When aluminum substituting for tin (next to 5 S and 1 Se) in Sn₂S₃Se [Imm2] (Al doping level: 25%) is calculated with DFT (PBEsol), the length of lattice vector a is 6.978 Å, the lattice parameter b is 7.546 Å, the lattice parameter c is 10.28 Å, the mean dopant–neighbour distance over the 6 closest atoms is 2.453 Å and the relative change in volume per atom is -5.551 %. We ran DFT-LDA on WAs [I4₁md] and found that its length of lattice vector a is 3.327 Å, its lattice parameter c is 11.40 Å, its ρ_calc is 13.62 g/cc, its average nearest-neighbour interatomic distance is 2.532 Å and its smallest interatomic separation is 2.532 Å. We ran DFT (PBEsol) on manganese substituting for cobalt in CoAgCu [P3m1] (Mn doping level: 25%) (remark: not the ground state) and found that its length of lattice vector a is 2.651 Å, its lattice parameter c is 6.497 Å, its mean dopant–neighbour distance over the 12 closest atoms is 2.645 Å and its relative change in volume per atom is 1.565 %. When indium substituting for lithium (next to 4 Ag and 4 Li) in Li₄Ag₂PbBi [R3m] (1/16 substitution) is calculated with DFT (PBEsol), the length of lattice vector a is 4.745 Å, the lattice parameter c is 23.34 Å, the mean dopant–neighbour distance over the 8 closest atoms is 2.927 Å and the relative change in volume per atom is 2.025 %. We ran r2SCAN+D3(BJ) on 2H-tungsten disulfide [P6₃/mmc] and found that its length of lattice vector a is 3.169 Å, its lattice parameter c is 12.40 Å, its ρ_calc is 7.640 g/cc, its average nearest-neighbour interatomic distance is 2.405 Å and its average interlayer distance d is 6.198 Å. Experimentally, it has a = 3.154, c = 12.362 Å (tungstenite) and a density of 7.4 g/cm³. We ran DFT (PBE) on C substituting for N in rock-salt ZrN [Fm-3m] (12.5% C) and found that its length of lattice vector a is 4.600 Å, its mean dopant–neighbour distance over the 6 closest atoms is 2.280 Å and its relative change in volume per atom is 1.042 %. We ran DFT-LDA on a two-dimensional crystal of aluminum nitride and found that its length of lattice vector a is 3.098 Å and its vertical distance between the top and bottom atoms is 0.000 Å. When MgAl₃ [Cmmm] is calculated with DFT (PBEsol), the length of lattice vector a is 5.817 Å, the lattice parameter b is 8.196 Å and the lattice parameter c is 2.938 Å. We ran DFT (PBEsol) on CoNiAl2 [P2/m] and found that its length of lattice vector a is 4.158 Å, its lattice parameter b is 2.690 Å and its lattice parameter c is 4.660 Å. When indium substituting for zinc (site 1 of 2) in Mg₂ZnO₃ [P3m1] (1/6 substitution) is calculated with DFT-LDA, the length of lattice vector a is 3.259 Å, the lattice parameter c is 15.35 Å, the mean dopant–neighbour distance over the 4 closest atoms is 2.104 Å and the relative change in volume per atom is 2.532 %. When sulfur substituting for arsenic in InGaNAs [P3m1] (S doping level: 25%) is calculated with DFT (PBE), the length of lattice vector a is 3.751 Å, the lattice parameter c is 6.482 Å, the mean dopant–neighbour distance over the 4 closest atoms is 2.542 Å and the relative change in volume per atom is -0.024 %. We ran DFT (PBE) on zinc substituting for boron in CdB₂ZrO₆ [R3̄] (1/8 substitution) and found that its length of lattice vector a is 5.002 Å, its lattice parameter c is 15.96 Å, its mean dopant–neighbour distance over the 3 closest atoms is 1.918 Å and its relative change in volume per atom is 1.558 %. We ran PBE+D3(BJ) on Bi substituting for Se (next to 2 Ti and 1 Zr) in ZrTiSe4 [P2/m] (under -1.5% of biaxial strain in the (100) plane, 25% Bi) and found that its length of lattice vector a is 6.408 Å, its lattice parameter b is 3.559 Å, its lattice parameter c is 6.171 Å, its mean dopant–neighbour distance over the 3 closest atoms is 3.000 Å and its relative change in volume per atom is 7.311 %. When LaYSc₂O₆ [R3] is calculated with DFT (PBEsol), the length of lattice vector a is 5.778 Å and the lattice parameter c is 14.82 Å. When fcc calcium is calculated with DFT (PBE), the length of lattice vector a is 5.526 Å, the ρ_calc is 1.578 g/cc, the average nearest-neighbour interatomic distance is 3.907 Å and the average bond length from Ca to its 12 closest atoms is 3.907 Å. When it is measured, a = 5.58 Å and the density is 1.54 g/cm³ (cubic). We ran DFT (PBEsol) on SrMn₂P₂ [P3̄m1] and found that its length of lattice vector a is 3.770 Å and its lattice parameter c is 7.045 Å.